Computed values

amorphous HfO$_{2}$ surface bearing 6.7 OH groups per nm², reaction [C7H8N]* + HfCl4 → Cl* + [C7H8N]HfCl3 at a full inhibitor layer of p-toluidine (bound by toluidine + OH* → C7H8N* + H2O; 4.2 per nm²), in-plane cell area 1.19 nm² by r²SCAN+rVV10 (remark: not checked against measurements; one patch of a glass that a learned potential made) -> energy of the adsorbed products relative to the separated reactants -0.18 eV, reaction energy to the fully separated products, referenced to the separated reactants 0.63 eV